Simulation summary

Ga1 Ge1 H1 Sr1 in P3m1, no. 156
functional: r²SCAN
modulus of elasticity in shear: 44 GPa
Young's modulus: 103 GPa

O11 P2 W2 in Pnma, no. 62
functional: r²SCAN
modulus of elasticity in shear: 41 GPa
Young's modulus: 95 GPa